When a neutral Mg vacancy (site 2 of 2) in Mg2SnSiN4 (space group I-4) (32-atom cell) is calculated with SCAN, the M_tot per cell is 2 μB and the largest local magnetic moment (spin contribution) is 0.357 μB. We ran PBEsol on Ga6PAs5 (space group P3m1, trigonal) and found that its lattice constant a is 3.963 Å and its c-axis lattice parameter is 19.60 Å.